Calculated properties

## cubic perovskite PbGeO3
HSE06 with spin-orbit coupling results
HSE06 direct–fundamental gap difference including SOC: 2.12 eV
HSE06 energy gap without minus with spin-orbit interaction: 0.03 eV

## RbSb2O3Br (space group Fmm2)
HSE results
calculated energy band gap: 4.0 eV

## Ba2GdCu3O6 (space group P4/mmm)
r²SCAN results
mass density: 6.72 g/cc
energy relative to the most stable decomposition products: -22 meV per atom
cohesive energy of the solid: 5.18 eV atom⁻¹

## ScHfBr4F2 (space group Cmmm)
HSE results
calculated energy band gap: 0.8 eV

## Tl2CdSnSe4 (space group C2/c)
r2SCAN+rVV10 results
formation energy from the elements: -0.5 eV atom⁻¹

## HfIrSi (space group Pnma)
GGA-PBE results
mass density: 13.85 g/cc
energy relative to the most stable decomposition products: -153 meV per atom
cohesive energy of the solid: 7.18 eV atom⁻¹
D(EF): 0.63 per eV per atom

## H3PO2 (space group P21212)
GGA-PBE results
mass density: 1.48 g/cc
energy relative to the most stable decomposition products: 64 meV per atom
cohesive energy of the solid: 3.73 eV atom⁻¹
experimental value: H3PO2 (phase not stated): density = 1.49 g/cm³ (298 K)

## NiTeO4 (space group P21/c)
r²SCAN results
current spin polarization along the optimal direction: 0.0 %
maximum altermagnetic spin splitting: 0.00 eV
avg. altermagnetic splitting ΔE_avg: 0.000 eV
energy of the lowest non-altermagnetic order relative to the lowest altermagnetic order: -8.6 meV per magnetic atom

## NbMo3Co3 (space group P-6m2)
GGA-PBEsol results
volume per atom: 13 Å^3/atom

## layered perovskite Na2La2Ti3O10
r²SCAN results
formation energy from the elements: -3.3 eV atom⁻¹

## Tl3TaSe4 (space group I-43m)
HSE06 with spin-orbit coupling results
HSE06+SOC band gap: 2.35 eV
VB-edge spin splitting Δv from HSE06: 32 meV
Rashba parameter at the valence band maximum (HSE06): 0.57 eV Å
HSE06 share of the spin texture along one axis near the VBM: 100 %
overall proportion of VBM spin polarization along one axis from HSE06: 33 %
HSE06 spin splitting at the conduction band minimum: 0.000 meV

## Sr2CoO4 (space group Ama2)
r2SCAN+U results
magnetic moment per atom: 0.0 μB/atom

## Mg2NbN3 (space group C2/c)
HSE results
calculated Eg^dir: 3.08 eV
mass density: 4.17 g/cc

## Ce3S4 (space group I-43d)
GGA-PBE results
mass density: 5.82 g/cc
energy relative to the most stable decomposition products: 6 meV per atom
cohesive energy of the solid: 5.66 eV atom⁻¹
D(EF): 2.71 per eV per atom
experimental value: density = 5.675 g/cm³ (Th3P4 type), cohesive energy = 987.7 kcal/mol

## Fe2IrSi (space group R-3m)
r²SCAN results
volume per atom: 12 Å^3/atom

## cubic perovskite KVF3
GGA-PBE results
mass density: 3.37 g/cc
energy relative to the most stable decomposition products: 76 meV per atom
cohesive energy of the solid: 4.58 eV atom⁻¹

## CeNH (space group R-3m)
r²SCAN results
volume per atom: 14 Å^3/atom

## Nb3C2 (space group R-3m), no spin
GGA-PBE results
mass density: 7.72 g/cc
cohesive energy of the solid: 7.89 eV atom⁻¹
D(EF): 0.37 per eV per atom

## CsGaSnTe4 (space group C2)
r2SCAN+rVV10 results
volume per atom: 41 Å^3/atom

## Li2CeSe2S (space group Cmmm)
r²SCAN results
mass density: 3.98 g/cc
energy relative to the most stable decomposition products: 44 meV per atom
cohesive energy of the solid: 4.19 eV atom⁻¹

## Cs2MnSnCl6 (space group Fm-3m)
r²SCAN results
magnetic moment per atom: 0.0 μB/atom

## CoV2O4 (space group I41/amd)
r2SCAN+U+rVV10 results
mass density: 5.03 g/cc
energy relative to the most stable decomposition products: -45 meV per atom
experimental value: CoV2O4 (spinel, Fd-3m): density = 5.02 g/cm³ (X-ray density)

## La2BrCl2 (space group P-3m1)
HSEsol results
volume per atom: 33 Å^3/atom

## Sr2PbTiO6 (space group P21/c)
r²SCAN results
magnetic moment per atom: 0.0 μB/atom

## cubic RbClO4 (space group F-43m)
r²SCAN results
formation energy from the elements: -0.7 eV atom⁻¹
experimental value: RbClO4 (Pnma): formation enthalpy = -437.19 kJ/mol, or -0.7552 eV/atom (298 K)

## Be(BF4)2 (space group P4/ncc)
r²SCAN results
volume per atom: 12 Å^3/atom

## MgOsO4 (space group I41md)
r²SCAN results
largest site-resolved magnetic moment: 0.67 μ_B
magnetisation μ0M: 0.00 T
unsigned degree of spin polarisation at EF: 0.0 %
energetic preference for ferromagnetism over the lowest-lying alternative ordering: -22.9 meV per magnetic atom

## K2NaIF2 (space group P21/m)
r²SCAN results
formation energy from the elements: -2.4 eV atom⁻¹

## NaLiTeO4 (space group P2/m)
r2SCAN+rVV10 results
volume per atom: 12 Å^3/atom

## NaMgPtH6 (space group F-43m)
r²SCAN results
formation energy from the elements: -0.2 eV atom⁻¹

## Ag2PdCl6 (space group R-3)
DD-r2SCANH with spin-orbit coupling results
DD-r²SCANH direct–fundamental gap difference Eg,dir − Eg: 0.18 eV

## Fe2OCl4 (space group C2/m)
r²SCAN results
largest site-resolved magnetic moment: 3.37 μ_B
magnetisation μ0M: 0.00 T
energetic preference for ferromagnetism over the lowest-lying alternative ordering: -299.9 meV per magnetic atom